DFT results

Crystal  Case  Functional  Remark  ¹³⁹La isotropic hyperfine coupling constant [MHz]  ¹³⁹La dipolar hyperfine term A_dip (A∥ = A_iso + 2A_dip) [MHz]
A-lanthanum sesquioxide  Al_La-V_O pair, charge -1, spin 1/2, on the O site with 4 La at a mean 2.39 Å, about Cs symmetry, nucleus: La with 6 O at 2.38 to 2.84 Å, with the most spin, mean of 2 alike  r²SCAN on HSE06 geometries  hardly checked against measurements for such a metal; the orbital term is left out, and may be large; the isotropic part lacks core polarization  90.8  13.6